First-principles data

Crystal & System & Method & Remark & Total net spin on hafnium atoms [electrons] & Total net spin on indium atoms [electrons] & Total net spin on nitrogen atoms [electrons] & Total net spin on oxygen atoms [electrons] \\
\hline
baddeleyite-type HfO2 & In at the Hf position adjacent to N at the O position, -1 charge state, spin-1/2, at the O site with 3 Hf neighbors at an average distance of 2.08 Å, near-C1 symmetry & HSE & this charge is never the stable one & 0.00 & 0.00 & 0.88 & 0.12 \\